HSE12s gives VAu [P4/mmm, #123] a density of states within about 0.2 eV of the Fermi energy of 0.580 states/eV per atom and a Fermi-surface average of v_F of 4.378 10⁵ m/s.
HSE12 gives YZr2Al [P4/mmm, #123] a density of states within about 0.2 eV of the Fermi energy of 0.681 states/eV per atom, a G_Hill of 45.75 GPa, a Young's modulus E in the Hill approximation of 115.3 GPa, a C11 of 134.5 GPa, a C12 of 67.68 GPa and a C13 of 52.58 GPa.